Calculated properties

GGA-PBEsol run on Y2IrCoZn in Imm2 finished: electronic density of states near the Fermi level (within about 0.4 eV) = 0.697 states/eV per atom